DFT results

[r2SCAN] Ni₃TeO₆ [Pc, #7]: shear modulus = 93 GPa, Young's modulus = 240 GPa